{"compound": "bare monoclinic-phase HfO2 (-111) substrate", "system": "N atom (in C6H16NSi; bonded to 2 C and Si) of reacted SiH3(NiPr2) (split into C6H16NSi (on O) and H (on Hf)), coverage 0.76 per nm²", "method": "r2SCAN+rVV10", "remark": "other products may be lower", "shortest bond length N-C [Å]": 1.48, "longest bond length N-C [Å]": 1.49, "bond length N-Si [Å]": 1.73, "height above the adsorbate-free surface's top heavy atom [Å]": 2.2}
{"compound": "amorphous SiO2 surface with OH at an areal density of 4.1 nm⁻²", "system": "N atom (in C4H12NSi; bonded to 2 C and Si; accepting an H bond from O) of the adsorbed product of the step O-H* + SiH2(NEt2)2 → O-SiH2(NEt2)* + HNEt2, coverage 0.69 per nm²", "method": "r2SCAN+rVV10", "remark": "one small patch, and a learned potential made the glass; the surface is metastable, as it has a lower form; the product may have lower forms", "shortest bond length N-C [Å]": 1.48, "longest bond length N-C [Å]": 1.49, "bond length N-Si [Å]": 1.76, "hydrogen-bond length from H to its acceptor (accepted from O) [Å]": 1.66, "height above the adsorbate-free surface's top heavy atom [Å]": 0.3}
{"compound": "Ru(0001) fully covered with fcc-site H", "system": "N atom (in C11H24HfN3, which has no bond to the surface; bonded to 2 C and Hf; one of 2 alike) of reacted HfCp(NMe2)3 (turned into C11H24HfN3 (with H from the slab, with no bond to the surface)), coverage 0.99 per nm²", "method": "r2SCAN+rVV10", "remark": "other products may be lower", "shortest bond length N-C [Å]": 1.45, "longest bond length N-C [Å]": 1.46, "bond length N-Hf [Å]": 1.99, "height above the adsorbate-free surface's top heavy atom [Å]": 4.1}
{"compound": "clean a-InGaZnO4 slab", "system": "N atom (in C6H16NSi; bonded to 2 C and Si, and to Ga of the surface) of reacted SiH3(NiPr2) (split into C6H16NSi (on Ga and O) and H (on Zn)), coverage 0.86 per nm²", "method": "r2SCAN+rVV10", "remark": "one small patch, and a learned potential made the glass; other products may be lower", "shortest bond length N-C [Å]": 1.54, "longest bond length N-C [Å]": 1.55, "bond length N-Si [Å]": 1.85, "bond length N-Ga (to the surface) [Å]": 2.03, "height above the adsorbate-free surface's top heavy atom [Å]": 0.6}